Simulation summary

- Bi₂SeTe₂ in R3m, no. 160, nanosheet, 2 layers thick: LDA (remark: doubtful) valence band maximum below the vacuum level 5.9 eV
- MnRbTe₂ (1 0 0) surface in I4̄m2, no. 119, 8.6 Å thin film: AM05 net magnetic moment μ 1.0 μB per atom